Computed values

## Hf8C4N [R-3m], O(C) (site 1 of 2), 1 in 8
hybrid DFT (HSE06) results
remark: doubtful: it includes the strain energy of another functional's geometry
substitutional energy: -3.05 eV

## ordered Cd0.5Hg0.5Se0.25Te0.75 [Pmm2], V(Te)^0 (site 2 of 2), 32-atom cell
r2SCAN0 results
calculated widest band gap in the vicinity of the Fermi level: 2.160 eV
calculated energy separation between the highest filled and lowest empty states: 2.160 eV

## orthorhombic ZnSiN2 [Pna21], Ni substituting for Si, 1 in 8
WC results
net spin magnetisation per cell: 2 Bohr magnetons
maximum spin magnetic moment on a single atom: 1.128 Bohr magnetons

## Sr [Im-3m], (111) surface, 13.5 Å film
DFT (r2SCAN) results
electronic density of states near the Fermi level (within about 0.2 eV): 1.541 states/eV per atom

## In5Al2As7 [I-4m2], Zn(In) (site 1 of 3), 1 in 10
DFT (LDA) results
remark: doubtful
net spin magnetisation per cell: 0.000 Bohr magnetons
maximum spin magnetic moment on a single atom: 0.000 Bohr magnetons

## YPd8Ga4 [C2/m], In(Ga), 1 in 8
DFT (r2SCAN) results
electronic density of states near the Fermi level (within about 0.4 eV): 0.392 states/eV per atom

## ordered Ga0.75Al0.25As0.25Sb0.75 [P1], V(Ga)^0 (site 1 of 3), 32-atom cell, from the pure elements
DFT (LDA) results
remark: doubtful: it includes the strain energy of another functional's geometry
E_f: 2.65 eV

## Ag6Al [I4/mmm]
DFT (r2SCAN) results
volume: 17.0 Å3/atom

## LaCuO3 [Ama2], Ba(La), 1 in 6
DFT (PBEsol) results
lattice parameter along the a axis: 5.394 angstrom
b lattice parameter: 12.76 angstrom
lattice parameter c: 4.062 angstrom
avg. dopant–NN distance (8 neighbors): 2.656 angstrom
volume change per atom: 2.609 %

## ZrTi2N3 [P-3m1], C substituting for N (site 4 of 4), 1 in 24
DFT (r2SCAN) results
lattice parameter along the a axis: 3.087 angstrom
lattice parameter c: 15.10 angstrom
avg. dopant–NN distance (6 neighbors): 2.244 angstrom
volume change per atom: 0.406 %

## Ru3IrCu2Al6 [P4mm], V(Ru)^0 (site 1 of 3), 48-atom cell
DFT (PBEsol) results
electronic density of states near the Fermi level (within about 0.4 eV): 0.391 states/eV per atom

## NaRuF6 [C2]
DFT (PBEsol) results
lattice parameter along the a axis: 5.222 angstrom
b lattice parameter: 9.036 angstrom
lattice parameter c: 4.980 angstrom
ρ: 3.364 g/cm^3
mean nearest-neighbour distance: 1.921 angstrom
average distance from Ru to its 6 nearest neighbors: 1.863 angstrom

## cubic ZnSe
HSE12 results
calculated widest band gap in the vicinity of the Fermi level: 2.750 eV
calculated energy separation between the highest filled and lowest empty states: 2.750 eV
experimental value: band gap = 2.6 eV (300 K)

## MgHgSn2P4 [I-4], Ge substituting for P, 1 in 16
r2SCAN+rVV10 results
substitutional energy: 1.38 eV

## Y4AsSe3 [Cmmm], I(Se) (site 1 of 2), 1 in 12
SCAN+rVV10 results
electronic density of states near the Fermi level (within about 0.4 eV): 0.410 states/eV per atom

## ZrTi4VN6 [P1], neutral antisite vanadium on the Ti sublattice (site 2 of 4), 36-atom cell, from the pure elements
DFT (PBEsol) results
E_f: 1.57 eV

## SrPt3Si2 [P63/mmc], (10-10) surface, 3.6 Å film
DFT (PBEsol) results
electronic density of states near the Fermi level (within about 0.2 eV): 0.735 states/eV per atom

## TiHfCN [Pmm2]
r2SCAN+SOC results
electronic density of states near the Fermi level (within about 0.4 eV): 0.273 states/eV per atom

## ordered Cd0.75Zn0.25Te [Cm]
HSEsol results
calculated band gap: 1.57 eV

## La2CuMn3Ge4 [P-4m2], Ge(Mn)^0 (site 3 of 3), 30-atom cell
DFT (r2SCAN) results
average outward displacement of the defect's nearest neighbors: 0.072 angstrom
maximum host-atom displacement: 0.083 angstrom

## CuGe2P3 [Cc], (010) surface, 17.0 Å film
hybrid DFT (HSE06) results
E_vac − E_VBM: 5.02 eV

## Sb3AsSe6 [P21/m], 2D slab, 1 layer
HSE06+D3 results
electron affinity χ: 4.18 eV

## NiCu [C2/m], (001) surface, 11.5 Å film
DFT (PBEsol) results
E_vac − EF: 4.45 eV

## TiMoPd6 [Pmm2], V(Mo)^0, 32-atom cell
DFT (PBEsol) results
electronic density of states near the Fermi level (within about 0.4 eV): 0.653 states/eV per atom